Compound, Space group, System, Functional, Remark, Result
pyrite-type germania, -, -, DFT-PBEsol, -, minimum optical phonon frequency ω_min at the Γ point (imaginary modes negative) 177.1 cm⁻¹
NbCrGe, P-62m, -, PET-MAD-S 1.6 (machine-learned potential), -, mean atomic volume 14.6 Å^3/atom
C5Ge2Si5, Pmm2, -, DFT-PBEsol, -, electronic density of states near the Fermi level (within about 0.4 eV) 0.222 states/eV per atom
TiTaAl6, P4/mmm, under biaxial strain of -1% in the (001) plane, PET-MAD-S 1.6 (machine-learned potential), -, energy difference ΔE with respect to the unstrained lattice 2.749 meV/atom; mean in-plane normal stress in the tension-positive convention -2.902 GPa
Si3Ge2Sn, Imm2, -, LAK, doubtful: it includes the strain energy of another functional's geometry, ΔE_f 0.12 eV/atom
HfSiC2, P63mc, -, SevenNet-l3i5+D3(BJ) (machine-learned potential), -, mean atomic volume 13.3 Å^3/atom
WMoSe2Te2, P-6m2, -, rev-vdW-DF2, -, mean atomic volume 22.9 Å^3/atom
Na3H6AsO7, R3, -, DFT-PBE, -, electron effective mass 0.50 m_0
SnSi4C, P3m1, -, DFT-PBEsol, -, ΔE_f 0.46 eV/atom
TiWAl6, P4/mmm, -, DFT-PBEsol, -, C33 277.0 GPa; C44 106.0 GPa; Poisson's ratio (Hill) 0.205; longitudinal sound velocity v_l (polycrystalline) 6.952 km s⁻¹; polycrystalline transverse sound velocity 4.237 km s⁻¹; θ_D^el 563.8 K
LuAlHfO5, Amm2, at 4 gigapascals, HSE06@PBE, -, calculated E_g (direct) 5.717 eV
TiTaMo6, P4/mmm, -, EAM (force field), -, mean atomic volume 16.0 Å^3/atom